Relaxed structures from a DFT study of N at the coincidence interface of Cu(111) with Ti(0001)

They can include metastable forms and reference structures, such as a clean host or a free molecule. Learned potentials proposed many of the starting structures, and made any amorphous part.

A periodic cell (Cu84NTi36), relaxed in r2SCAN with the first 21 atoms held:
121
Lattice="7.5846 4.379 0 -7.5846 4.379 0 0 0 23.9018" pbc="T T T"
Ti -0.795 1.485 19.975
Ti -3.324 2.944 19.976
Ti 1.733 2.944 19.976
Ti -5.852 4.404 19.991
Ti -0.795 4.404 19.991
Ti 4.261 4.404 19.991
Ti -3.324 5.864 19.975
Ti 1.733 5.864 19.975
Ti -0.795 7.323 19.976
Cu -2.06 2.221 22.222
Cu 0.474 2.211 22.222
Cu 2.997 2.221 22.222
Cu -3.33 4.401 22.222
Cu 1.727 4.401 22.222
Cu 6.783 4.401 22.222
Cu -2.054 6.59 22.222
Cu 0.469 6.6 22.222
Cu 3.002 6.59 22.222
Cu -5.852 4.404 22.43
Cu -0.795 4.404 22.43
Cu 4.261 4.404 22.43
Cu -0.794 1.487 0.435
Cu -3.322 5.865 0.438
Cu 1.734 5.865 0.437
Cu 1.736 1.506 0.477
Cu -4.569 3.666 0.478
Cu -2.075 3.667 0.478
Cu 0.488 3.665 0.477
Cu 2.982 3.667 0.478
Cu 5.544 3.665 0.477
Cu -0.793 5.885 0.477
Cu 4.263 5.885 0.477
Cu 0.453 8.045 0.478
Cu 0.469 0.759 2.517
Cu -3.322 2.948 2.538
Cu -0.792 2.944 2.517
Cu 1.737 2.946 2.539
Cu 4.264 2.944 2.521
Cu -4.583 5.137 2.521
Cu -2.059 5.138 2.521
Cu 0.473 5.137 2.52
Cu 2.998 5.138 2.519
Cu 5.53 5.138 2.517
Cu -0.793 7.324 2.539
Cu 1.735 7.323 2.519
Cu -2.053 2.219 4.579
Cu 0.473 2.217 4.578
Cu 3.005 2.217 4.587
Cu -5.849 4.408 4.576
Cu -3.319 4.412 4.586
Cu -0.789 4.405 4.576
Cu 1.741 4.411 4.583
Cu 4.268 4.41 4.576
Cu 6.793 4.41 4.578
Cu -2.057 6.596 4.586
Cu 0.475 6.594 4.583
Cu 2.998 6.599 4.583
Cu -0.789 1.491 6.633
Cu 1.74 1.49 6.635
Cu -4.586 3.69 6.635
Cu -2.053 3.68 6.636
Cu 0.484 3.682 6.631
Cu 3.016 3.681 6.635
Cu 5.534 3.68 6.636
Cu -0.794 5.858 6.635
Cu 1.74 5.87 6.649
Cu 4.262 5.874 6.632
Cu 0.474 8.051 6.632
Cu -3.316 5.87 6.658
Cu 0.476 0.737 8.673
Cu -3.334 2.965 8.678
Cu -0.765 2.963 8.675
Cu 1.764 2.96 8.678
Cu 4.294 2.955 8.722
Cu -2.061 5.117 8.722
Cu 3.003 5.122 8.704
Cu -4.595 5.16 8.722
Cu 0.462 5.15 8.705
Cu 5.512 5.154 8.675
Cu -0.789 7.305 8.678
Cu 1.757 7.338 8.705
Cu 0.542 2.159 10.684
Cu -2.025 2.307 10.688
Cu 6.715 4.392 10.683
Cu 3.055 2.324 10.813
Cu -3.426 4.405 10.81
Cu 1.641 4.418 10.776
Cu -1.983 6.508 10.809
Cu 3.057 6.51 10.774
Cu 0.534 6.687 10.778
Cu -5.85 4.428 10.855
Cu -0.797 4.394 10.855
Cu 4.291 4.408 10.855
Ti 0.123 3.071 13.008
Ti 4.96 5.859 13.01
Ti 0.126 8.658 13.01
Ti 5.041 2.948 13.112
Ti -5.029 2.984 13.069
Ti 2.628 4.397 13.074
Ti -2.439 4.457 13.114
Ti -4.977 5.802 13.114
Ti 0.025 5.824 13.071
N -0.793 1.485 13.393
Ti -0.793 1.487 15.341
Ti -3.353 2.958 15.343
Ti 1.758 2.959 15.344
Ti 1.734 5.864 15.288
Ti -0.794 7.291 15.343
Ti -5.854 4.383 15.382
Ti -0.775 4.41 15.383
Ti 4.248 4.416 15.384
Ti -3.322 5.866 15.374
Ti -5.012 2.949 17.746
Ti 2.589 4.405 17.746
Ti 0.049 5.853 17.746
Ti -2.482 1.477 17.756
Ti 0.049 2.95 17.756
Ti 5.1 2.954 17.755
Ti -7.525 4.401 17.755
Ti -2.462 4.404 17.755
Ti -5.01 5.848 17.754

A periodic cell (Cu84NTi36), relaxed in r2SCAN with the first 21 atoms held:
121
Lattice="7.5846 4.379 0 -7.5846 4.379 0 0 0 23.9018" pbc="T T T"
Ti -0.795 1.485 19.975
Ti -3.324 2.944 19.976
Ti 1.733 2.944 19.976
Ti -5.852 4.404 19.991
Ti -0.795 4.404 19.991
Ti 4.261 4.404 19.991
Ti -3.324 5.864 19.975
Ti 1.733 5.864 19.975
Ti -0.795 7.323 19.976
Cu -2.06 2.221 22.222
Cu 0.474 2.211 22.222
Cu 2.997 2.221 22.222
Cu -3.33 4.401 22.222
Cu 1.727 4.401 22.222
Cu 6.783 4.401 22.222
Cu -2.054 6.59 22.222
Cu 0.469 6.6 22.222
Cu 3.002 6.59 22.222
Cu -5.852 4.404 22.43
Cu -0.795 4.404 22.43
Cu 4.261 4.404 22.43
Cu -0.793 1.488 0.441
Cu -3.321 5.867 0.441
Cu 1.735 5.867 0.442
Cu 1.736 1.508 0.482
Cu -4.568 3.668 0.482
Cu -2.074 3.668 0.483
Cu 0.488 3.668 0.483
Cu 2.982 3.668 0.483
Cu 5.545 3.668 0.482
Cu -0.792 5.887 0.482
Cu 4.264 5.886 0.482
Cu 0.454 8.047 0.483
Cu 0.47 0.763 2.528
Cu -3.319 2.95 2.546
Cu -0.791 2.948 2.528
Cu 4.265 2.947 2.528
Cu 1.737 2.95 2.548
Cu -4.582 5.141 2.527
Cu -2.057 5.141 2.528
Cu 0.475 5.141 2.529
Cu 2.999 5.141 2.528
Cu 5.531 5.14 2.528
Cu -0.791 7.329 2.548
Cu 1.737 7.327 2.528
Cu -2.051 2.222 4.594
Cu 0.473 2.225 4.595
Cu 3.005 2.222 4.594
Cu -5.845 4.414 4.59
Cu -3.316 4.416 4.592
Cu -0.787 4.414 4.591
Cu 1.741 4.416 4.597
Cu 4.269 4.411 4.59
Cu 6.797 4.417 4.596
Cu -2.053 6.602 4.595
Cu 0.478 6.602 4.597
Cu 3.002 6.602 4.593
Cu -4.576 3.689 6.647
Cu -2.046 3.684 6.648
Cu 4.266 5.872 6.647
Cu -0.786 1.5 6.663
Cu 1.736 1.499 6.651
Cu 0.482 3.692 6.656
Cu 3.009 3.681 6.654
Cu 5.54 3.689 6.653
Cu -3.312 5.877 6.657
Cu -0.786 5.877 6.654
Cu 1.744 5.877 6.663
Cu 0.482 8.065 6.655
Cu 0.472 0.752 8.723
Cu -3.309 2.956 8.696
Cu -0.761 2.967 8.722
Cu 1.742 2.96 8.72
Cu 4.299 2.964 8.717
Cu -2.047 5.128 8.707
Cu 3.003 5.122 8.716
Cu -4.599 5.167 8.7
Cu 0.467 5.165 8.725
Cu 5.516 5.166 8.716
Cu -0.779 7.337 8.719
Cu 1.765 7.345 8.721
Cu -3.42 4.424 10.736
Cu 0.546 2.142 10.813
Cu -1.995 2.336 10.799
Cu 3.07 2.322 10.786
Cu 1.648 4.425 10.803
Cu 6.685 4.423 10.777
Cu -1.984 6.507 10.795
Cu 3.084 6.521 10.776
Cu 0.54 6.702 10.818
Cu -5.841 4.418 10.858
Cu -0.772 4.418 10.867
Cu 4.271 4.416 10.866
Ti 2.49 1.46 13.044
Ti -5.09 2.965 13.044
Ti -2.465 4.398 13.018
Ti 0.006 3.003 13.101
Ti 5.104 3.025 13.072
Ti -7.527 4.397 13.059
Ti 2.612 4.395 13.099
Ti -0.001 5.811 13.101
Ti 5.101 5.786 13.072
N -4.157 4.404 14.155
Ti -0.785 1.477 15.315
Ti -3.33 2.949 15.329
Ti 1.712 2.974 15.348
Ti 1.71 5.836 15.34
Ti -3.332 5.865 15.325
Ti -0.786 7.335 15.321
Ti -5.82 4.404 15.366
Ti -0.796 4.407 15.39
Ti 4.253 4.408 15.369
Ti -2.478 1.471 17.747
Ti 2.567 1.488 17.733
Ti -5.018 2.936 17.734
Ti 5.105 2.954 17.747
Ti -7.527 4.403 17.746
Ti -2.474 4.403 17.729
Ti 0.039 2.953 17.757
Ti 2.587 4.402 17.758
Ti 0.04 5.851 17.757

A periodic cell (Cu84NTi36), relaxed in r2SCAN with the first 21 atoms held:
121
Lattice="7.5846 4.379 0 -7.5846 4.379 0 0 0 23.9018" pbc="T T T"
Ti -0.795 1.485 19.975
Ti -3.324 2.944 19.976
Ti 1.733 2.944 19.976
Ti -5.852 4.404 19.991
Ti -0.795 4.404 19.991
Ti 4.261 4.404 19.991
Ti -3.324 5.864 19.975
Ti 1.733 5.864 19.975
Ti -0.795 7.323 19.976
Cu -2.06 2.221 22.222
Cu 0.474 2.211 22.222
Cu 2.997 2.221 22.222
Cu -3.33 4.401 22.222
Cu 1.727 4.401 22.222
Cu 6.783 4.401 22.222
Cu -2.054 6.59 22.222
Cu 0.469 6.6 22.222
Cu 3.002 6.59 22.222
Cu -5.852 4.404 22.43
Cu -0.795 4.404 22.43
Cu 4.261 4.404 22.43
Cu -0.793 1.487 0.436
Cu -3.322 5.866 0.437
Cu 1.735 5.865 0.437
Cu 1.735 1.506 0.476
Cu -4.568 3.665 0.477
Cu -2.075 3.667 0.478
Cu 0.488 3.666 0.476
Cu 2.982 3.666 0.477
Cu 5.545 3.666 0.478
Cu -0.793 5.885 0.477
Cu 4.264 5.885 0.477
Cu 0.453 8.045 0.479
Cu 0.47 0.758 2.519
Cu -3.32 2.946 2.539
Cu -0.792 2.945 2.518
Cu 1.736 2.946 2.535
Cu 4.264 2.944 2.519
Cu -4.584 5.137 2.518
Cu -2.059 5.138 2.519
Cu 0.473 5.137 2.519
Cu 2.999 5.137 2.518
Cu 5.531 5.138 2.52
Cu -0.792 7.325 2.542
Cu 1.736 7.322 2.52
Cu -2.05 2.219 4.582
Cu 0.472 2.219 4.578
Cu 3.003 2.216 4.579
Cu -5.847 4.404 4.578
Cu -3.32 4.411 4.582
Cu -0.792 4.41 4.578
Cu 1.739 4.41 4.578
Cu 4.27 4.408 4.577
Cu 6.798 4.411 4.585
Cu -2.058 6.598 4.585
Cu 0.475 6.593 4.586
Cu 3.001 6.594 4.582
Cu -0.786 1.494 6.645
Cu 1.734 1.485 6.627
Cu -4.58 3.675 6.635
Cu -2.055 3.683 6.635
Cu 0.477 3.687 6.627
Cu 3.011 3.677 6.626
Cu 5.543 3.687 6.641
Cu -3.32 5.87 6.645
Cu -0.799 5.873 6.642
Cu 1.742 5.867 6.645
Cu 4.273 5.87 6.635
Cu 0.478 8.047 6.642
Cu 0.469 0.726 8.685
Cu 1.743 2.95 8.66
Cu -3.313 2.951 8.698
Cu -0.777 2.971 8.683
Cu 4.305 2.962 8.685
Cu -4.601 5.138 8.683
Cu -2.064 5.126 8.714
Cu 3.019 5.123 8.681
Cu 0.45 5.165 8.686
Cu 5.528 5.159 8.714
Cu -0.785 7.329 8.728
Cu 1.762 7.325 8.715
Cu 0.509 2.146 10.684
Cu 3.062 2.283 10.689
Cu 1.665 4.429 10.684
Cu -1.999 2.326 10.779
Cu -3.428 4.404 10.776
Cu 6.695 4.421 10.811
Cu -1.998 6.506 10.81
Cu 3.077 6.506 10.776
Cu 0.539 6.688 10.815
Cu -5.863 4.422 10.851
Cu -0.765 4.423 10.852
Cu 4.273 4.386 10.852
Ti -0.097 2.948 13.008
Ti 2.655 4.525 13.01
Ti -4.942 5.739 13.01
Ti -5.031 2.986 13.066
Ti 5.135 3.005 13.111
Ti -7.497 4.342 13.116
Ti -2.434 4.399 13.071
Ti 5.079 5.824 13.07
Ti -0.023 5.86 13.114
N 1.732 2.946 13.402
Ti -0.826 1.474 15.34
Ti -3.327 2.943 15.291
Ti 1.728 2.945 15.347
Ti -3.297 5.848 15.34
Ti 1.733 5.899 15.339
Ti -5.832 4.396 15.382
Ti -0.812 4.391 15.384
Ti 4.258 4.423 15.383
Ti -0.799 7.323 15.378
Ti -2.487 1.476 17.746
Ti -5.008 2.952 17.746
Ti -2.469 4.398 17.745
Ti 0.045 2.948 17.757
Ti 5.102 2.955 17.755
Ti -7.52 4.399 17.754
Ti 2.586 4.403 17.756
Ti -5.009 5.854 17.756
Ti 0.041 5.85 17.754

A periodic cell (Cu84NTi36), relaxed in r2SCAN with the first 21 atoms held:
121
Lattice="7.5846 4.379 0 -7.5846 4.379 0 0 0 23.9018" pbc="T T T"
Ti -0.795 1.485 19.975
Ti -3.324 2.944 19.976
Ti 1.733 2.944 19.976
Ti -5.852 4.404 19.991
Ti -0.795 4.404 19.991
Ti 4.261 4.404 19.991
Ti -3.324 5.864 19.975
Ti 1.733 5.864 19.975
Ti -0.795 7.323 19.976
Cu -2.06 2.221 22.222
Cu 0.474 2.211 22.222
Cu 2.997 2.221 22.222
Cu -3.33 4.401 22.222
Cu 1.727 4.401 22.222
Cu 6.783 4.401 22.222
Cu -2.054 6.59 22.222
Cu 0.469 6.6 22.222
Cu 3.002 6.59 22.222
Cu -5.852 4.404 22.43
Cu -0.795 4.404 22.43
Cu 4.261 4.404 22.43
Cu -0.795 1.488 0.441
Cu -3.323 5.867 0.442
Cu 1.734 5.867 0.442
Cu 1.735 1.507 0.482
Cu -4.57 3.667 0.482
Cu -2.076 3.669 0.483
Cu 0.487 3.667 0.482
Cu 2.981 3.669 0.483
Cu 5.543 3.668 0.482
Cu -0.794 5.886 0.482
Cu 4.263 5.887 0.482
Cu 0.452 8.047 0.483
Cu 0.468 0.762 2.527
Cu -3.322 2.95 2.548
Cu -0.794 2.948 2.528
Cu 4.263 2.948 2.528
Cu 1.734 2.95 2.546
Cu -4.585 5.14 2.528
Cu -2.061 5.141 2.529
Cu 0.471 5.14 2.528
Cu 2.997 5.141 2.528
Cu 5.529 5.141 2.528
Cu -0.794 7.329 2.548
Cu 1.734 7.326 2.528
Cu -2.055 2.223 4.596
Cu 0.47 2.223 4.592
Cu 3.002 2.222 4.593
Cu -5.849 4.412 4.59
Cu -3.321 4.416 4.596
Cu -0.793 4.413 4.591
Cu 1.737 4.416 4.593
Cu 4.266 4.414 4.59
Cu 6.794 4.416 4.594
Cu -2.059 6.602 4.596
Cu 0.473 6.599 4.596
Cu 2.997 6.602 4.596
Cu 1.736 1.496 6.647
Cu 0.477 3.691 6.648
Cu 3.008 3.684 6.647
Cu -0.791 1.499 6.657
Cu -4.581 3.69 6.655
Cu -2.055 3.686 6.654
Cu 5.536 3.691 6.654
Cu -3.319 5.878 6.664
Cu -0.796 5.875 6.656
Cu 1.737 5.876 6.663
Cu 4.262 5.878 6.653
Cu 0.476 8.059 6.65
Cu 0.47 0.742 8.699
Cu -3.317 2.963 8.719
Cu -0.771 2.971 8.71
Cu 1.743 2.962 8.696
Cu 4.293 2.968 8.717
Cu -2.061 5.129 8.725
Cu 2.998 5.122 8.715
Cu -4.598 5.163 8.721
Cu 0.456 5.164 8.721
Cu 5.512 5.169 8.716
Cu -0.787 7.335 8.72
Cu 1.758 7.34 8.723
Cu 0.539 2.136 10.738
Cu -1.99 2.334 10.8
Cu 3.049 2.337 10.784
Cu -3.424 4.43 10.813
Cu 1.625 4.417 10.793
Cu 6.69 4.433 10.778
Cu -1.996 6.526 10.803
Cu 3.071 6.511 10.776
Cu 0.525 6.706 10.817
Cu -5.843 4.414 10.857
Cu -0.791 4.428 10.868
Cu 4.274 4.417 10.866
Ti 0.044 2.96 13.019
Ti -7.471 4.338 13.044
Ti -4.988 5.782 13.044
Ti -5.01 2.952 13.056
Ti 5.089 2.976 13.098
Ti -2.409 4.388 13.103
Ti 2.647 4.438 13.074
Ti 0.019 5.8 13.101
Ti 5.037 5.825 13.072
N 0.886 1.49 14.155
Ti -0.79 1.48 15.325
Ti -3.339 2.947 15.32
Ti 1.733 2.935 15.328
Ti -3.29 5.863 15.343
Ti 1.733 5.88 15.316
Ti -0.812 7.292 15.348
Ti -5.866 4.43 15.366
Ti -0.795 4.405 15.39
Ti 4.265 4.398 15.369
Ti -2.488 1.476 17.747
Ti -5.01 2.95 17.745
Ti 0.047 2.949 17.73
Ti -7.532 4.39 17.733
Ti 2.59 4.408 17.746
Ti -4.997 5.854 17.733
Ti 5.101 2.952 17.758
Ti -2.463 4.4 17.757
Ti 0.045 5.847 17.757

A periodic cell (Cu84NTi36), relaxed in r2SCAN with the first 21 atoms held:
121
Lattice="7.5846 4.379 0 -7.5846 4.379 0 0 0 23.9018" pbc="T T T"
Ti -0.795 1.485 19.975
Ti -3.324 2.944 19.976
Ti 1.733 2.944 19.976
Ti -5.852 4.404 19.991
Ti -0.795 4.404 19.991
Ti 4.261 4.404 19.991
Ti -3.324 5.864 19.975
Ti 1.733 5.864 19.975
Ti -0.795 7.323 19.976
Cu -2.06 2.221 22.222
Cu 0.474 2.211 22.222
Cu 2.997 2.221 22.222
Cu -3.33 4.401 22.222
Cu 1.727 4.401 22.222
Cu 6.783 4.401 22.222
Cu -2.054 6.59 22.222
Cu 0.469 6.6 22.222
Cu 3.002 6.59 22.222
Cu -5.852 4.404 22.43
Cu -0.795 4.404 22.43
Cu 4.261 4.404 22.43
Cu -0.798 1.46 0.438
Cu -3.325 5.84 0.437
Cu 1.731 5.839 0.435
Cu 1.732 1.482 0.481
Cu -4.573 3.641 0.477
Cu -2.077 3.642 0.476
Cu 0.483 3.639 0.477
Cu 2.979 3.641 0.478
Cu 5.539 3.641 0.476
Cu -0.797 5.861 0.48
Cu 4.259 5.862 0.481
Cu 0.45 8.02 0.475
Cu 0.461 0.711 2.519
Cu -3.326 2.903 2.541
Cu -0.801 2.895 2.52
Cu 1.728 2.898 2.541
Cu 4.255 2.898 2.521
Cu -4.589 5.092 2.524
Cu -2.065 5.092 2.52
Cu 0.466 5.089 2.518
Cu 2.99 5.091 2.518
Cu 5.519 5.091 2.523
Cu -0.801 7.281 2.537
Cu 1.729 7.277 2.515
Cu -2.064 2.148 4.592
Cu 0.461 2.144 4.584
Cu 2.993 2.15 4.594
Cu -5.856 4.341 4.574
Cu -3.323 4.347 4.588
Cu -0.8 4.337 4.574
Cu 1.728 4.34 4.579
Cu 4.249 4.341 4.583
Cu 6.78 4.344 4.58
Cu -2.069 6.53 4.583
Cu 0.464 6.529 4.574
Cu 2.991 6.532 4.577
Cu 1.724 1.392 6.646
Cu -4.584 3.599 6.627
Cu -2.058 3.59 6.645
Cu 0.468 3.582 6.626
Cu 5.511 3.597 6.63
Cu -0.807 5.777 6.625
Cu 1.728 5.78 6.626
Cu 4.244 5.782 6.646
Cu 0.461 7.971 6.625
Cu -0.803 1.397 6.656
Cu 2.986 3.589 6.653
Cu -3.329 5.785 6.663
Cu 0.448 0.628 8.722
Cu -3.325 2.847 8.696
Cu -0.773 2.85 8.703
Cu 1.72 2.822 8.706
Cu 4.266 2.859 8.716
Cu -4.602 5.038 8.719
Cu -2.068 5.018 8.718
Cu 0.454 5.008 8.654
Cu 2.97 5.014 8.72
Cu 5.489 5.048 8.703
Cu -0.831 7.226 8.66
Cu 1.765 7.236 8.652
Cu 0.493 6.463 10.543
Cu -1.989 2.201 10.742
Cu 0.49 2.01 10.835
Cu 3.027 2.152 10.769
Cu 1.636 4.236 10.797
Cu -5.843 4.309 10.813
Cu -3.42 4.258 10.81
Cu 6.63 4.286 10.766
Cu -2.066 6.392 10.816
Cu 3.095 6.376 10.783
Cu -0.801 4.312 10.873
Cu 4.231 4.272 10.887
N 0.918 7.457 12.166
Ti 0.043 5.937 13.03
Ti -2.508 1.492 13.06
Ti 2.572 1.522 13.125
Ti -4.988 3.016 13.137
Ti 5.069 3.018 13.125
Ti 0.066 3.056 13.102
Ti 2.628 4.427 13.122
Ti -2.428 4.484 13.101
Ti 0.07 0.122 13.153
Ti -0.822 1.572 15.345
Ti -3.277 2.981 15.342
Ti 1.739 2.964 15.349
Ti -3.334 5.901 15.346
Ti -5.835 4.457 15.392
Ti -0.776 4.475 15.363
Ti 4.285 4.479 15.363
Ti 1.719 5.888 15.35
Ti -0.797 7.345 15.36
Ti 0.063 0.047 17.746
Ti -5.005 2.969 17.746
Ti 0.049 5.874 17.744
Ti -2.483 1.49 17.758
Ti 2.573 1.486 17.764
Ti 0.045 2.979 17.753
Ti 5.101 2.971 17.755
Ti -2.458 4.419 17.751
Ti 2.595 4.417 17.754

A periodic cell (Cu83NTi36), relaxed in r2SCAN with the first 21 atoms held:
120
Lattice="7.5846 4.379 0 -7.5846 4.379 0 0 0 23.9018" pbc="T T T"
Ti -0.795 1.485 19.975
Ti -3.324 2.944 19.976
Ti 1.733 2.944 19.976
Ti -5.852 4.404 19.991
Ti -0.795 4.404 19.991
Ti 4.261 4.404 19.991
Ti -3.324 5.864 19.975
Ti 1.733 5.864 19.975
Ti -0.795 7.323 19.976
Cu -2.06 2.221 22.222
Cu 0.474 2.211 22.222
Cu 2.997 2.221 22.222
Cu -3.33 4.401 22.222
Cu 1.727 4.401 22.222
Cu 6.783 4.401 22.222
Cu -2.054 6.59 22.222
Cu 0.469 6.6 22.222
Cu 3.002 6.59 22.222
Cu -5.852 4.404 22.43
Cu -0.795 4.404 22.43
Cu 4.261 4.404 22.43
Cu -0.828 1.518 0.448
Cu -3.356 5.897 0.447
Cu 1.7 5.897 0.446
Cu 1.701 1.533 0.485
Cu -4.598 3.694 0.492
Cu -2.105 3.697 0.486
Cu 0.456 3.694 0.494
Cu 2.948 3.697 0.485
Cu 5.513 3.695 0.493
Cu -0.826 5.913 0.482
Cu 4.229 5.912 0.485
Cu 0.421 8.078 0.485
Cu 0.407 0.815 2.539
Cu -0.853 3 2.545
Cu 4.202 3.001 2.537
Cu -4.643 5.192 2.537
Cu -2.117 5.194 2.533
Cu 0.412 5.193 2.537
Cu 2.934 5.191 2.534
Cu 5.468 5.193 2.54
Cu 1.676 7.38 2.537
Cu -3.377 3 2.556
Cu 1.674 3 2.559
Cu -0.851 7.382 2.554
Cu -2.14 2.295 4.618
Cu 0.382 2.297 4.618
Cu 2.914 2.296 4.607
Cu -5.933 4.491 4.604
Cu -3.401 4.489 4.601
Cu -0.877 4.49 4.608
Cu 1.644 4.49 4.61
Cu 4.174 4.489 4.603
Cu 6.704 4.492 4.614
Cu -2.143 6.68 4.601
Cu 0.388 6.68 4.603
Cu 2.915 6.675 4.599
Cu -0.905 1.597 6.698
Cu 1.622 1.598 6.682
Cu -4.686 3.786 6.659
Cu -2.161 3.778 6.67
Cu 0.355 3.784 6.688
Cu 2.881 3.778 6.659
Cu 5.408 3.79 6.674
Cu -3.429 5.973 6.662
Cu -0.902 5.985 6.661
Cu 1.627 5.978 6.668
Cu 4.146 5.971 6.676
Cu 0.364 8.168 6.664
Cu -3.445 3.086 8.732
Cu 4.11 3.08 8.726
Cu -2.184 5.245 8.7
Cu 2.859 5.231 8.724
Cu -4.718 5.286 8.725
Cu 0.329 5.285 8.727
Cu -0.928 7.486 8.724
Cu 1.612 7.456 8.715
Cu 0.331 0.896 8.755
Cu -0.905 3.073 8.791
Cu 1.577 3.084 8.762
Cu 5.38 5.289 8.762
Cu -5.947 4.467 10.74
Cu -2.217 6.682 10.706
Cu 2.893 6.664 10.741
Cu 2.807 2.474 10.837
Cu -3.523 4.583 10.838
Cu -0.947 4.608 10.831
Cu 1.496 4.615 10.836
Cu 6.532 4.589 10.846
Cu 0.298 6.842 10.835
Cu -2.182 2.474 10.855
Cu 4.11 4.544 10.895
N 1.112 1.33 12.066
Ti 0.14 2.842 12.561
Ti -4.933 2.902 13.118
Ti -7.414 4.325 13.118
Ti -2.366 4.296 13.088
Ti 2.659 4.374 13.119
Ti 0.144 5.754 13.106
Ti 5.134 5.789 13.136
Ti -2.413 7.336 13.066
Ti -4.893 5.759 13.181
Ti -0.712 1.48 15.276
Ti 1.728 2.917 15.285
Ti -0.693 4.266 15.264
Ti -3.179 5.827 15.347
Ti -0.774 7.26 15.34
Ti -3.298 2.921 15.359
Ti -5.788 4.319 15.399
Ti 4.325 4.304 15.362
Ti 1.816 5.847 15.357
Ti -2.46 1.45 17.743
Ti 0.068 2.926 17.701
Ti -7.506 4.385 17.743
Ti -4.983 5.839 17.734
Ti 0.057 5.822 17.738
Ti -4.993 2.937 17.77
Ti -2.429 4.386 17.752
Ti 2.609 4.38 17.752
Ti -2.463 7.316 17.768

A slab (Cu84NTi36, net moment 7.6 μB), relaxed in r2SCAN with the first 21 atoms held:
121
Lattice="7.5846 4.379 0 -7.5846 4.379 0 0 0 34.55" pbc="T T F"
Ti -0.796 1.485 13.37
Ti -3.325 2.944 13.371
Ti 1.732 2.944 13.371
Ti -5.853 4.404 13.387
Ti -0.796 4.404 13.387
Ti 4.26 4.404 13.387
Ti -3.324 5.863 13.37
Ti 1.732 5.863 13.37
Ti -0.796 7.323 13.371
Cu -2.06 2.221 15.617
Cu 0.474 2.211 15.617
Cu 2.997 2.221 15.617
Cu -3.33 4.401 15.617
Cu 1.726 4.401 15.617
Cu 6.783 4.401 15.617
Cu -2.054 6.59 15.617
Cu 0.468 6.6 15.617
Cu 3.002 6.59 15.617
Cu -5.853 4.404 15.825
Cu -0.796 4.404 15.825
Cu 4.26 4.404 15.825
N 0.89 1.482 5.426
Ti 0.063 2.915 6.349
Ti 0.062 0.049 6.351
Ti 2.544 1.483 6.351
Ti 5.089 2.967 6.521
Ti -2.499 4.374 6.524
Ti 0.08 5.863 6.525
Ti -2.51 1.485 6.559
Ti -4.994 2.914 6.559
Ti 2.587 4.427 6.559
Ti -0.784 1.483 8.681
Ti -3.324 2.942 8.748
Ti 1.726 2.932 8.681
Ti -5.857 4.409 8.68
Ti -0.789 4.39 8.681
Ti 4.262 4.399 8.741
Ti -3.336 5.862 8.684
Ti 1.732 5.861 8.748
Ti -0.791 7.332 8.683
Ti 0.041 2.955 11.113
Ti -7.518 4.403 11.114
Ti -5.021 5.846 11.114
Ti -2.484 1.467 11.158
Ti -5.021 2.964 11.156
Ti 5.098 2.954 11.156
Ti -2.461 4.406 11.156
Ti 2.591 4.396 11.157
Ti 0.032 5.847 11.156
Cu -0.792 1.486 17.744
Cu -3.32 5.865 17.744
Cu 1.736 5.865 17.743
Cu 1.736 1.506 17.785
Cu -4.569 3.666 17.784
Cu -2.073 3.666 17.786
Cu 0.488 3.666 17.785
Cu 2.983 3.667 17.786
Cu 5.544 3.666 17.784
Cu -0.793 5.884 17.785
Cu 4.264 5.885 17.785
Cu 0.455 8.046 17.786
Cu 0.47 0.758 19.836
Cu -0.792 2.943 19.836
Cu 4.264 2.943 19.836
Cu -4.583 5.137 19.836
Cu -2.058 5.137 19.836
Cu 0.474 5.137 19.836
Cu 2.998 5.137 19.836
Cu 5.53 5.137 19.836
Cu 1.736 7.322 19.836
Cu -3.321 2.947 19.854
Cu 1.736 2.947 19.854
Cu -0.792 7.326 19.854
Cu -2.056 2.215 21.907
Cu 0.47 2.216 21.907
Cu 3.001 2.215 21.907
Cu -5.849 4.406 21.903
Cu -3.321 4.407 21.907
Cu -0.793 4.405 21.902
Cu 1.735 4.407 21.907
Cu 4.264 4.405 21.902
Cu 6.792 4.407 21.907
Cu -2.058 6.595 21.907
Cu 0.472 6.594 21.907
Cu 2.998 6.595 21.907
Cu -0.79 1.488 23.973
Cu 1.738 1.488 23.971
Cu -4.582 3.678 23.971
Cu -2.054 3.678 23.971
Cu 0.474 3.678 23.971
Cu 3.002 3.678 23.971
Cu 5.53 3.678 23.971
Cu -3.318 5.867 23.973
Cu -0.79 5.867 23.971
Cu 1.738 5.867 23.973
Cu 4.266 5.867 23.971
Cu 0.474 8.056 23.971
Cu 0.477 0.76 26.031
Cu -3.315 2.949 26.031
Cu -0.787 2.949 26.031
Cu 1.741 2.949 26.031
Cu 4.269 2.949 26.031
Cu -4.579 5.139 26.031
Cu -2.051 5.139 26.031
Cu 0.477 5.139 26.031
Cu 3.005 5.139 26.031
Cu 5.533 5.139 26.031
Cu -0.787 7.328 26.031
Cu 1.741 7.328 26.031
Cu -2.051 2.219 28.073
Cu 0.477 2.219 28.073
Cu 3.005 2.219 28.073
Cu -5.844 4.409 28.073
Cu -3.315 4.409 28.073
Cu -0.787 4.409 28.073
Cu 1.741 4.409 28.073
Cu 4.269 4.409 28.073
Cu 6.797 4.409 28.073
Cu -2.051 6.598 28.073
Cu 0.477 6.598 28.073
Cu 3.005 6.598 28.073
